Simulation summary

## shandite Pb2Ni3S2, (0001) slab
RPBE results
remark: relaxed again to a volume 8% larger than its try's
E_ads(H) from RPBE: 0.11 eV